DFT results

| Crystal | Space group | Method | Remark | Near-Fermi-level density of states (DOS, window half-width ≈ 0.2 eV) [states/eV per atom] |
|---|---|---|---|---|
| ReIr3 | P63/mmc | vdW-DF-cx | doubtful | 0.801 |